Computed values

DFT (r2SCAN) predicts that the point defect Cd_Al in Al7BN8 (Cm) (chemically ordered alloy, 4b site, 4 N neighbors, mean bond length 1.90 Å) (remark: this charge state isn't settled) has a distance from the Cd atom to its nearest neighbour, N (charge -1) of 2.15 Å and a displacement of the Cd atom from the lattice site (charge -1) of 0.07 Å.